Calculated properties

Formula; Space group; System; Functional; Remark; Result
MoNb5N6; P-6m2; -; DFT (LDA); -; DOS near EF (about ±0.4 eV) 0.302 states/eV per atom
intermetallic FeCo2Sn3; Cmmm, No. 65; +1% uniaxial strain along [100]; DFT (PBE); -; net magnetization 0.30 μB/atom
MgCdSe2; P3m1; +1.5% biaxial strain in the (11-20) plane; mBJ; -; calculated Eg^dir 2.413 eV
WNb3S7Se; P3m1, No. 156; -0.5% biaxial strain in the (0001) plane; PBE+D3(BJ); doubtful; DOS near EF (about ±0.4 eV) 0.531 states/eV per atom
potassium gold sulfide KAu3S2; C2/m, No. 12; +1.5% uniaxial strain along [001]; DFT (r2SCAN); -; volume per atom 26.3 Å³ per atom
Sr2Ca2Sb2O; Imm2, No. 44; -; DFT (PBEsol); -; conduction-band effective mass 0.20 m_e
ordered Sc0.5In0.5N; R-3m, No. 166; -; DFT (PBEsol); -; total (electronic + ionic) dielectric constant 42.6
ordered Si1.5Ge0.5C; P3m1, No. 156; -; PBE+D3(BJ); -; enthalpy of formation 0.19 eV per atom
sodium niobium sulfide NaNbS2; P63/mmc, No. 194; -3.6% biaxial strain in the (10-10) plane, other dimensions held; DFT (PBE); -; lowest ω_opt(Γ) (< 0 if imaginary) 63.44 cm-1
lanthanum scandium indium nitride LaSc4InN6; C2/m, No. 12; -; PW91; -; calculated E_gap 0.94 eV
rock salt aluminum nitride; -; -; RPBE; -; energy difference ΔE with respect to the wurtzite phase 156.1 meV/atom
Cr2GeO4F2; Pnma, No. 62; -; DFT (r2SCAN); not the ground state; "calculated density 4.693 g cm⁻³; average distance from each atom to its closest neighbor 1.831 Å; a 9.250 Å; unit-cell edge length b 8.785 Å; c 4.853 Å; average nearest-neighbor distance at the 6-coordinate Cr site 1.954 Å"